Within HSE06, Mg substituting for Hf in monoclinic hafnia (space group P2_1/c) (global-minimum configuration found for each charge state) (remark: not checked against measurements) is found to have a lowest eigenvalue of the elastic dipole tensor in charge state -2, with the Fermi level at the VBM (positive for lattice expansion) of -1.9 eV, an elastic dipole tensor, middle principal component, q = -2, E_F at VBM, positive if the defect expands the lattice of -1.4 eV and a largest elastic dipole eigenvalue at charge -2, Fermi energy at the valence-band maximum (positive if the lattice expands) of 7.3 eV.
Within PBEsol, Au at an interstitial site in gallium(III) nitride (GaN) (lowest-energy structure on the migration pathway) (remark: not checked against measurements) is found to have a lowest eigenvalue of the elastic dipole tensor in charge state +1, with the Fermi level at the VBM (positive for lattice expansion) of 22.6 eV, an elastic dipole tensor, middle principal component, q = +1, E_F at VBM, positive if the defect expands the lattice of 25.4 eV and a largest elastic dipole eigenvalue at charge +1, Fermi energy at the valence-band maximum (positive if the lattice expands) of 34.8 eV.
Within HSE06, a native O interstitial in beta-gallium(III) oxide (global-minimum configuration found for each charge state) (remark: not checked against measurements) is found to have a lowest eigenvalue of the elastic dipole tensor in charge state 0 (positive for lattice expansion) of 5.0 eV, a middle principal value of the elastic dipole tensor P_ij at q = 0 (positive = expands the crystal) of 10.1 eV and a highest principal component of the elastic dipole tensor, P_max (charge state 0, positive for expansion of the host) of 15.9 eV.
Within HSE06, N on O's site next to a vacancy of O in α-Al2O3 (space group R-3c) (in the lowest form on its migration path) (remark: a rival form or path lies close; not checked against measurements) is found to have a lowest eigenvalue of the elastic dipole tensor in charge state +1, with the Fermi level at the VBM (positive for lattice expansion) of 0.7 eV, an elastic dipole tensor, middle principal component, q = +1, E_F at VBM, positive if the defect expands the lattice of 6.7 eV and a largest elastic dipole eigenvalue at charge +1, Fermi energy at the valence-band maximum (positive if the lattice expands) of 15.1 eV.
Within HSE06, In at an interstitial site in germanium (Ge) (lowest-energy structure on the migration pathway) (remark: a rival form or path lies close; the same calculation in r2SCAN missed its lab check) is found to have a lowest eigenvalue of the elastic dipole tensor in charge state +1, with the Fermi level at the VBM (positive for lattice expansion) of 11.5 eV, an elastic dipole tensor, middle principal component, q = +1, E_F at VBM, positive if the defect expands the lattice of 11.5 eV and a largest elastic dipole eigenvalue at charge +1, Fermi energy at the valence-band maximum (positive if the lattice expands) of 17.8 eV.
Interstitial N next to interstitial O in diamond cubic Si (space group Fd-3m) (in its lowest form at each charge) was studied in DD-r2SCAN, where its lowest eigenvalue of the elastic dipole tensor in charge state +1, with the Fermi level at the VBM (positive for lattice expansion) equals -4.1 eV, its elastic dipole tensor, middle principal component, q = +1, E_F at VBM, positive if the defect expands the lattice equals 7.2 eV and its largest elastic dipole eigenvalue at charge +1, Fermi energy at the valence-band maximum (positive if the lattice expands) equals 21.1 eV.
N substituting for As complexed with a missing As atom in gallium(III) arsenide (GaAs) (global-minimum configuration found for each charge state) was studied in DD-r2SCAN, where its lowest eigenvalue of the elastic dipole tensor in charge state +3, with the Fermi level at the VBM (positive for lattice expansion) equals -4.6 eV, its elastic dipole tensor, middle principal component, q = +3, E_F at VBM, positive if the defect expands the lattice equals -3.2 eV and its largest elastic dipole eigenvalue at charge +3, Fermi energy at the valence-band maximum (positive if the lattice expands) equals 2.0 eV.
Within HSE06, Al substituting for Si complexed with O at an interstitial site in β-silicon nitride (global-minimum configuration found for each charge state) (remark: not checked against measurements) is found to have a lowest eigenvalue of the elastic dipole tensor in charge state -1, with the Fermi level at the VBM (positive for lattice expansion) of 5.4 eV, an elastic dipole tensor, middle principal component, q = -1, E_F at VBM, positive if the defect expands the lattice of 12.5 eV and a largest elastic dipole eigenvalue at charge -1, Fermi energy at the valence-band maximum (positive if the lattice expands) of 14.7 eV.
Os substituting for Zr in baddeleyite (zirconium dioxide) (global-minimum configuration found for each charge state) was studied in DD-r2SCAN (remark: the supercell may bias an open shell's anisotropy; not checked against measurements), where its lowest eigenvalue of the elastic dipole tensor in charge state -1, with the Fermi level at the VBM (positive for lattice expansion) equals -5.9 eV, its elastic dipole tensor, middle principal component, q = -1, E_F at VBM, positive if the defect expands the lattice equals 0.7 eV and its largest elastic dipole eigenvalue at charge -1, Fermi energy at the valence-band maximum (positive if the lattice expands) equals 4.5 eV.
Within HSE06, B substituting for C complexed with B substituting for Si in 3C-silicon carbide (global-minimum configuration found for each charge state) (remark: not checked against measurements) is found to have a lowest eigenvalue of the elastic dipole tensor in charge state +1, with the Fermi level at the VBM (positive for lattice expansion) of -5.0 eV, an elastic dipole tensor, middle principal component, q = +1, E_F at VBM, positive if the defect expands the lattice of 0.0 eV and a largest elastic dipole eigenvalue at charge +1, Fermi energy at the valence-band maximum (positive if the lattice expands) of 2.2 eV.
Within HSE06, Ru at an interstitial site in c-boron nitride (lowest-energy structure on the migration pathway) (remark: not checked against measurements) is found to have a lowest eigenvalue of the elastic dipole tensor in charge state +2, with the Fermi level at the VBM (positive for lattice expansion) of 34.9 eV, an elastic dipole tensor, middle principal component, q = +2, E_F at VBM, positive if the defect expands the lattice of 53.5 eV and a largest elastic dipole eigenvalue at charge +2, Fermi energy at the valence-band maximum (positive if the lattice expands) of 77.5 eV.
Pd substituting for In in bixbyite indium(III) oxide (global-minimum configuration found for each charge state) was studied in r2SCAN (remark: not checked against measurements), where its lowest eigenvalue of the elastic dipole tensor in charge state +1, with the Fermi level at the VBM (positive for lattice expansion) equals -6.6 eV, its elastic dipole tensor, middle principal component, q = +1, E_F at VBM, positive if the defect expands the lattice equals -6.6 eV and its largest elastic dipole eigenvalue at charge +1, Fermi energy at the valence-band maximum (positive if the lattice expands) equals -5.4 eV.